Crystal	Symmetry	System	Functional	Remark	γ_surf [J m⁻²]
FeCo2Ni2	R3m	(11-20) facet, 7.4 Å thick	vdW-DF2	doubtful: it includes the strain energy of another functional's geometry	1.77
CaCo2SiP	I4mm	(100) surface, 3.8 Å film	PBEsol	-	1.84
GaAl4N5	I-4	(100) facet, 13.9 Å thick	HSE06	-	4.31
TaCo2Ni	I-4m2	(100) facet, 9.0 Å thick	EAM (force field)	-	2.18
Ba6IrO2	C2/m	(010) facet, 8.7 Å thick	SOGGA	doubtful: it includes the strain energy of another functional's geometry	0.37
In2MnZr2S6	C2/m	(010) facet, 5.4 Å thick	PBEsol	not the ground state; doubtful	1.05
YbHg3	P6_3/mmc	(10-10) facet, 11.2 Å thick	HSE06	doubtful: it includes the strain energy of another functional's geometry	0.54
VPd3	Pm-3m	(111) surface, 11.1 Å film	PBEsol	-	1.86
Ta2Co6B	Fm-3m	(111) surface, 4.2 Å film	MACE-MPA-0 (machine-learned potential)	-	2.44
TaW2Mo4	Cm	(010) facet, 6.3 Å thick	HSE06	doubtful: it includes the strain energy of another functional's geometry	3.90
Ni5Si	P-62m	(10-10) facet, 11.0 Å thick	SevenNet-0 (machine-learned potential)	-	1.86
La2RhPtP2	P-6m2	(11-20) surface, 8.3 Å film	SevenNet-l3i5 (machine-learned potential)	-	1.11